Calculated properties

| Crystal | Symmetry | Theory | Energy gap from the Ce³⁺ 5d level up to the bottom of the conduction band [eV] |
|---|---|---|---|
| barium gallium selenide (BaGa2Se4) | Cccm | r²SCAN+U, at the excited state's structure | 0.39 |
| lanthanum lutetium oxide (LaLuO3) | Pnma | r²SCAN+U, at the excited state's structure | 0.80 |